Computed values

crystal & symmetry & system & functional & remark & EA [eV] \\
\hline
Ga6AsP2Sb3 & P31m & (10-10) surface, 6.2 Å film & LDA & - & 4.77 \\
rhombohedral MoSTe & R3m & freestanding sheet, 2 layers & PBE+D3(BJ) & doubtful & 5.83 \\
Ge (germanium) & - & (111) face, 13.3 Å film, hydrogen-capped & PBEsol & - & 4.24 \\
HfSSe & P3m1 & sheet, 2 layers & LDA & doubtful & 5.30 \\